Calculated properties

Pt3CuAl6 [P3m1] | HSE06 (remark: doubtful: it includes the strain energy of another functional's geometry) | ΔH$_f$: -0.9 eV atom⁻¹
ZnLaF$_5$ [C2/c], neutral vacant La site, 28-atom cell, from the pure elements | r2SCAN+D3(BJ) | E$_{form}$: 19.1 eV
Ga$_2$Pt$_2$Ca [P4/nmm], neutral vacant Ca site, 30-atom cell | HSE06 | mean density of states in a window of roughly ±0.4 eV centred on E$_F$: 0.344 states/eV per atom
Zn$_2$AgBO$_4$ (100) surface [I$\bar{4}$2m], 11.8 Å film | HSE03 | computed lowest direct band-gap energy E$_{dir}$: 1.871 eV
ordered BiAl₀.₂₅Ga₀.₇₅O₃ [P2, No. 3] | PBEsol | conduction-band effective mass: 0.34 mₑ
TaHfVC$_3$ (100) surface [I4mm], 6.3 Å film | HSE06 | electron work function: 4.0 eV
InSc$_2$N$_3$ [Pmmm], neutral vacant N site (site 4 of 4), 48-atom cell, from the pure elements | mBEEF (remark: doubtful: it includes the strain energy of another functional's geometry) | E$_{form}$: 4.4 eV
AgUBa$_3$S$_6$ [R$\bar{3}$c] | rVV10+U | largest on-site spin moment: 1.317 μ_B
Sc2S3 [Fddd] | LDA | computed band gap: 0.9 eV; vs experiment: band gap = 2.78 eV
NbMo6 [R-3], neutral Mo-on-Nb antisite, 35-atom cell | HSE06 | mean density of states in a window of roughly ±0.4 eV centred on E$_F$: 0.436 states/eV per atom
beta-Y$_2$Si$_2$O$_7$, Ge incorporated on the O sublattice (site 3 of 3), 14.3% Ge | HSE06 | unit cell dimension a: 7.193 angstrom | cell parameter along the b axis: 9.833 angstrom | length of lattice vector c: 4.850 angstrom | average distance from the dopant site to its nearest neighbor: 2.158 angstrom | volumetric strain based on volume per atom: 15.23 %
W$_2$Nb [P$\bar{3}$m1] | PET-MAD-S 1.6 (machine-learned potential) | V/N: 17 Å3/atom